DFT results

crystal, case, method, remark, energy relative to the polar o-phase (Pca2_1) [meV per formula unit]
"HfO2:Ca,Mo (3.12 and 3.12 cat%, respectively) in the monoclinic P21/c phase", "zero stress, one Hf30CaMoO64 special quasirandom structure (SQS)", HSE06 on r2SCAN+rVV10 geometries, not checked against measurements, -60.9
scandium and hydrogen co-doped monoclinic Hf0.5Zr0.5O2 (P21/c) with cation-site and anion-site dopant fractions of 3.12% and 1.56% respectively, "zero stress, one Zr16Hf15ScO63H special quasirandom structure (SQS)", HSE06 on r2SCAN+rVV10 geometries, not checked against measurements, -67.9
antipolar orthorhombic (Pbca) Hf0.5Zr0.5O2 co-doped with 6.25 cat.% Sc and 6.25 cat.% P, "zero stress, one Hf14Zr14Sc2P2O64 special quasirandom structure (SQS)", HSE06 on r2SCAN+rVV10 geometries, not checked against measurements, 14.4
t-phase HfO2 (P42/nmc) with 6.25% Na (cation-site basis) and 4.69% compensating O vacancies (O-site basis), "zero stress, one Hf30Na2O61 special quasirandom structure (SQS)", r2SCAN, "the same calculation in r2SCAN+rVV10 missed its lab check; the tetragonal cell is distorted, and is tetragonal only on average", -40.0
"antipolar orthorhombic (Pbca) HfO2 with La on 12.5% of the cation sites and compensating vacancies on 3.12% of the O sites, with the dopants clustered on neighbouring sites", "stress-free, Hf28La4O62 cell", r2SCAN, not checked against measurements; the polar phase is strongly distorted, -12.9
t-phase Hf0.75Zr0.25O2 (P42/nmc) with 3.12% Ca (cation-site basis) and 1.56% compensating O vacancies (O-site basis), "zero stress, one Hf23Zr8CaO63 special quasirandom structure (SQS)", LDA, the same calculation in r2SCAN+rVV10 missed its lab check, 31.2
"monoclinic (P21/c) ZrO2 with Al on 6.25% of the cation sites, Si on 3.12% of the cation sites and compensating vacancies on 1.56% of the O sites", "stress-free, one quasi-random Zr29Al2SiO63 cell", HSE06 on r2SCAN+rVV10 geometries, not checked against measurements; the polar phase is strongly distorted; the monoclinic phase is strongly distorted, -50.6
non-polar orthorhombic (Pbcn) HfO2 with Ga on 9.38% of the cation sites and V on 9.38% of the cation sites, "stress-free, one quasi-random Hf26Ga3V3O64 cell", PBEsol, not checked against measurements, 4.9
vanadium and nitrogen co-doped monoclinic ZrO2 (P21/c) with cation-site and anion-site dopant fractions of 3.12% and 1.56% respectively, "zero stress, one Zr31VO63N special quasirandom structure (SQS)", r2SCAN+rVV10, not checked against measurements, -33.4
antipolar orthorhombic (Pbca) Hf0.5Zr0.5O2 co-doped with 6.25 cat.% Ca and 12.5 cat.% Ta, "zero stress, one Hf13Zr13Ta4Ca2O64 special quasirandom structure (SQS)", LDA, not checked against measurements, -14.6
"yttrium- and tungsten-codoped Hf0.5Zr0.5O2, space group Pbcn (No. 60), cation-site fractions 6.25% Y and 3.12% W", "zero stress, one Zr15Hf14Y2WO64 special quasirandom structure (SQS)", PBEsol, not checked against measurements, 79.0
"monoclinic Hf0.5Zr0.5O2, space group P21/c, doped with chromium (12.5% of cation sites) and containing 3.12% compensating oxygen vacancies", "zero stress, one Hf14Zr14Cr4O62 special quasirandom structure (SQS)", LDA, not checked against measurements, -49.6
scandium and hydrogen co-doped monoclinic ZrO2 (P21/c) with cation-site and anion-site dopant fractions of 3.12% and 1.56% respectively, "zero stress, one Zr31ScO63H special quasirandom structure (SQS)", PBEsol, not checked against measurements, -54.3
antipolar o-Hf0.25Zr0.75O2 (Pbca) with 12.5% La cation substitution compensated by 3.12% vacancies on the O sublattice, "zero stress, one Zr21Hf7La4O62 special quasirandom structure (SQS)", r2SCAN, not checked against measurements; the polar phase is strongly distorted, 3.7
"antipolar ZrO2 (Pbca) with Al at 6.25% of cation sites and 1.56% of O sites left vacant for charge compensation, dopants filling neighbouring cation planes sequentially, planes normal to c of the polar phase", "variable-cell relaxation to zero stress, Zr30Al2O63 supercell", PBEsol, not checked against measurements, 1.9
P42/nmc tetragonal HfO2 containing 3.12% strontium and 6.25% tantalum on the metal sites, "zero stress, one Hf29Ta2SrO64 special quasirandom structure (SQS)", r2SCAN+rVV10, "this method missed its lab check; the tetragonal cell is distorted, and is tetragonal only on average", 48.2
"ZrO2:Mg,Ta (3.12 and 6.25 cat%, respectively) in the monoclinic P21/c phase", "zero stress, one Zr29Ta2MgO64 special quasirandom structure (SQS)", LDA, not checked against measurements, -38.4
"ZrO2:Sr,Nb (3.12 and 6.25 cat%, respectively) in the monoclinic P21/c phase", "zero stress, one Zr29Nb2SrO64 special quasirandom structure (SQS)", PBEsol, not checked against measurements, -46.3
t-phase ZrO2 (P42/nmc) with 18.8% Tm (cation-site basis) and 4.69% compensating O vacancies (O-site basis), "zero stress, one Zr26Tm6O61 special quasirandom structure (SQS)", r2SCAN+rVV10, this method missed its lab check; the polar phase is strongly distorted; nearer to cubic than to tetragonal, -67.5
monoclinic (P21/c) Hf0.25Zr0.75O2 with Si on 3.12% of the cation sites, "stress-free, one quasi-random Zr24Hf7SiO64 cell", PBEsol, not checked against measurements, -49.3